First-principles data

Rb<sub>3</sub>SbTe<sub>3</sub> in R3m
functional: PBEsol
remark: doubtful
static dielectric constant ε<sub>0</sub>: 9.0

MgHgS<sub>2</sub> in P3m1
functional: PBEsol
remark: doubtful
static dielectric constant ε<sub>0</sub>: 12.0